Computed values

* In-Ga-Zn oxide (amorphous, 3:1:1 metal atomic ratio), O atom (bonded to 4 In and 1 Zn; 3.76 Å from the defect) at interstitial H (charge -1; as a hydroxyl; nearest metals Zn at 2.3 Å, Zn at 2.4 Å, Ga at 2.5 Å, Ga at 2.6 Å and In at 2.6 Å): r²SCAN (remark: not checked against measurements; a learned potential made the glass; it may ionize in a larger cell; metals trap two of the electrons, and in HSE06 such forms are almost never as stable as charge +1; without the cell's charged background, about 0.2 eV higher per unit of positive charge; with the core hole its sign may differ) initial-state O 1s binding-energy shift (relative to its element's mean in the defect-free film) -0.44 eV, initial-state O 1s binding-energy shift (relative to the same atom without the defect) 0.13 eV
* a-InGaZnO4 at a low density of 5.53 g/cm³, O atom (bonded to 3 In and 1 Zn; 2.76 Å from the defect) at an O vacancy (charge 0; the missing O was bonded to 3 In; nearest metals In at 1.8 Å, In at 2.3 Å, In at 2.3 Å, Ga at 3.6 Å and Zn at 3.6 Å): r²SCAN (remark: not checked against measurements; a learned potential made the glass; with the core hole its sign may differ) initial-state O 1s binding-energy shift (relative to its element's mean in the defect-free film) -0.06 eV, initial-state O 1s binding-energy shift (relative to the same atom without the defect) 0.52 eV
* In-Ga-Zn oxide (amorphous, 1:2:1 metal atomic ratio), O atom (bonded to 1 In, 2 Ga and 1 Zn; 3.80 Å from the defect) at an O vacancy (charge 0; the missing O was bonded to 1 In, 1 Ga and 1 Zn; nearest metals Ga at 1.6 Å, Zn at 1.8 Å, In at 2.0 Å, Zn at 3.4 Å and Ga at 3.5 Å): r²SCAN (remark: not checked against measurements; a learned potential made the glass; with the core hole its sign may differ) initial-state O 1s binding-energy shift (relative to its element's mean in the defect-free film) -0.19 eV, initial-state O 1s binding-energy shift (relative to the same atom without the defect) -0.10 eV
* In-Ga-Zn oxide (amorphous, 10:1:1 metal atomic ratio), O atom (bonded to 4 In; to 3 In without the defect; 2.57 Å from the defect) at interstitial H (charge -1; as H on metal; nearest metals In at 1.9 Å, In at 2.3 Å, In at 2.9 Å, Ga at 3.1 Å and Ga at 3.4 Å): r²SCAN (remark: not checked against measurements; a learned potential made the glass; usually not the lowest form at this charge; without the cell's charged background, about 0.2 eV higher per unit of positive charge; with the core hole its sign may differ) initial-state O 1s binding-energy shift (relative to its element's mean in the defect-free film) -0.22 eV, initial-state O 1s binding-energy shift (relative to the same atom without the defect) -0.02 eV
* In-Ga-Zn oxide (amorphous, 1:3:2 metal atomic ratio), O atom (bonded to 1 In, 1 Ga and 1 Zn; 2.57 Å from the defect) at an O vacancy holding one H (charge +1; as H on metal; the missing O was bonded to 1 In, 1 Ga and 2 Zn; nearest metals Ga at 1.8 Å, Zn at 1.9 Å, In at 2.4 Å, Zn at 2.6 Å and Ga at 3.6 Å): r²SCAN (remark: not checked against measurements; a learned potential made the glass; without the cell's charged background, about 0.2 eV higher per unit of positive charge; with the core hole its sign may differ) initial-state O 1s binding-energy shift (relative to its element's mean in the defect-free film) -0.12 eV, initial-state O 1s binding-energy shift (relative to the same atom without the defect) -0.21 eV
* amorphous In-Zn oxide (In:Zn = 1:3), O atom (bonded to 1 In and 3 Zn; 2.47 Å from the defect) at an O vacancy (charge +2; the missing O was bonded to 1 In and 3 Zn; nearest metals Zn at 2.1 Å, In at 2.2 Å, Zn at 2.3 Å, Zn at 2.4 Å and In at 3.4 Å): r²SCAN (remark: not checked against measurements; a learned potential made the glass; includes a lasting rearrangement of the glass; without the cell's charged background, about 0.2 eV higher per unit of positive charge; with the core hole its sign may differ) initial-state O 1s binding-energy shift (relative to its element's mean in the defect-free film) 0.04 eV, initial-state O 1s binding-energy shift (relative to the same atom without the defect) -0.14 eV
* a-Ga-Zn-O (cation ratio Ga:Zn = 5:1), O atom (neighbours Ga at 1.81 Å (which has 4 O), Ga at 1.93 Å (5 O), Ga at 1.95 Å (5 O)), quenched sample no. 2, free of defects: r²SCAN (remark: not checked against measurements; a learned potential made the glass) initial-state O 1s binding-energy shift (relative to its element's mean in the defect-free film) -0.12 eV
* In-Ga-Zn oxide (amorphous, 4:2:3 metal atomic ratio), O atom (neighbours Ga at 1.93 Å (which has 5 O), Zn at 2.02 Å (5 O), In at 2.24 Å (6 O), In at 2.26 Å (6 O)), quenched sample no. 2, free of defects: r²SCAN (remark: not checked against measurements; a learned potential made the glass) initial-state O 1s binding-energy shift (relative to its element's mean in the defect-free film) -0.28 eV
* a-Ga-Zn-O (cation ratio Ga:Zn = 2:1), O atom (bonded to 2 Ga and 1 Zn; 2.89 Å from the defect) at an O vacancy (charge 0; the missing O was bonded to 3 Ga; nearest metals Ga at 1.4 Å, Ga at 1.6 Å, Ga at 2.3 Å, Ga at 3.4 Å and Zn at 3.4 Å): r²SCAN (remark: not checked against measurements; a learned potential made the glass; with the core hole its sign may differ) initial-state O 1s binding-energy shift (relative to its element's mean in the defect-free film) 0.91 eV, initial-state O 1s binding-energy shift (relative to the same atom without the defect) 0.21 eV
* In-Ga-Zn oxide (amorphous, 1:1:2 metal atomic ratio), O atom (bonded to 1 In, 1 Ga and 2 Zn; to 1 In, 1 Ga and 1 Zn without the defect; 3.96 Å from the defect) at an O vacancy holding two H (charge +2; as one H on metal and a hydroxyl; the missing O was bonded to 2 In and 2 Zn; nearest metals In at 2.0 Å, Zn at 2.5 Å, In at 2.8 Å, Zn at 3.1 Å and Zn at 3.5 Å): r²SCAN (remark: not checked against measurements; a learned potential made the glass; without the cell's charged background, about 0.2 eV higher per unit of positive charge; with the core hole its sign may differ) initial-state O 1s binding-energy shift (relative to its element's mean in the defect-free film) 0.44 eV, initial-state O 1s binding-energy shift (relative to the same atom without the defect) 0.63 eV
* In-Ga-Zn oxide (amorphous, 2:1:1 metal atomic ratio), O atom (bonded to 1 In and 2 Ga; 3.89 Å from the defect) at an O vacancy holding one H (charge +1; as H on metal; the missing O was bonded to 1 In, 1 Ga and 1 Zn; nearest metals Ga at 1.8 Å, In at 2.3 Å, Zn at 2.6 Å, Ga at 3.3 Å and Zn at 3.5 Å): r²SCAN (remark: not checked against measurements; a learned potential made the glass; without the cell's charged background, about 0.2 eV higher per unit of positive charge; with the core hole its sign may differ) initial-state O 1s binding-energy shift (relative to its element's mean in the defect-free film) 0.11 eV, initial-state O 1s binding-energy shift (relative to the same atom without the defect) 0.04 eV
* amorphous In-Ga oxide (In:Ga = 1:1), O atom (bonded to 1 In and 3 Ga; 2.91 Å from the defect) at interstitial H (charge -1; as a hydroxyl; nearest metals Ga at 2.6 Å, In at 2.6 Å, In at 2.6 Å, In at 2.7 Å and In at 3.2 Å): r²SCAN (remark: not checked against measurements; a learned potential made the glass; it may ionize in a larger cell; metals trap two of the electrons, and in HSE06 such forms are almost never as stable as charge +1; without the cell's charged background, about 0.2 eV higher per unit of positive charge; with the core hole its sign may differ) initial-state O 1s binding-energy shift (relative to its element's mean in the defect-free film) 0.24 eV, initial-state O 1s binding-energy shift (relative to the same atom without the defect) 0.03 eV
* In-Ga-Zn oxide (amorphous, 1:4:1 metal atomic ratio), O atom (bonded to 3 Ga; 2.30 Å from the defect) at an O vacancy holding one H (charge -1; as H on metal; the missing O was bonded to 1 In and 2 Ga; nearest metals Ga at 1.5 Å, In at 1.6 Å, Ga at 2.3 Å, Ga at 3.3 Å and Zn at 3.6 Å): r²SCAN (remark: not checked against measurements; a learned potential made the glass; metals trap two of the electrons, and in HSE06 such forms are almost never as stable as charge +1; without the cell's charged background, about 0.2 eV higher per unit of positive charge; with the core hole its sign may differ) initial-state O 1s binding-energy shift (relative to its element's mean in the defect-free film) 0.66 eV, initial-state O 1s binding-energy shift (relative to the same atom without the defect) -0.29 eV
* amorphous In-Ga-Zn oxide (In:Ga:Zn = 2:1:2), O vacancy holding one H (charge +1): r²SCAN (remark: not checked against measurements; a learned potential made the glass; without the cell's charged background, about 0.2 eV higher per unit of positive charge; with the core hole its sign may differ; some sites include a lasting rearrangement of the glass) initial-state O 1s binding-energy shift (averaged over the O within 4 Å of the defect, relative to the same atoms without it, mean over 12 sites) 0.13 eV, initial-state O 1s binding-energy shift (averaged over the O within 4 Å of the defect, relative to the same atoms without it, lowest of 12 sites) -0.07 eV, initial-state O 1s binding-energy shift (averaged over the O within 4 Å of the defect, relative to the same atoms without it, highest of 12 sites) 0.25 eV
* In-Ga-Zn oxide (amorphous, 3:1:2 metal atomic ratio), O atom (bonded to 1 Ga and 3 Zn; 2.95 Å from the defect) at interstitial H (charge +1; as a hydroxyl; nearest metals Zn at 2.4 Å, In at 2.5 Å, In at 2.7 Å, Ga at 3.0 Å and In at 3.0 Å): r²SCAN (remark: not checked against measurements; a learned potential made the glass; without the cell's charged background, about 0.2 eV higher per unit of positive charge; with the core hole its sign may differ) initial-state O 1s binding-energy shift (relative to its element's mean in the defect-free film) 0.49 eV, initial-state O 1s binding-energy shift (relative to the same atom without the defect) -0.04 eV